{"formula": "PbSrHf2O6", "sg": "P4/mmm", "xc": "PBEsol", "calculated electronic band gap [eV]": 3.15}
{"formula": "TiSnS3Se", "sg": "P3m1", "xc": "r²SCAN+rVV10", "calculated electronic band gap [eV]": 0.22}
{"formula": "SiO2", "sg": "P3121", "xc": "GW (G0W0 from PBE)", "calculated electronic band gap [eV]": 9.02, "observed": "band gap 9.0 eV (quartz, approximate)"}
{"formula": "SnC3", "sg": "P-4m2", "case": "-1.6% uniaxial strain parallel to [001]", "xc": "PBE0@PBE", "calculated electronic band gap [eV]": 1.95}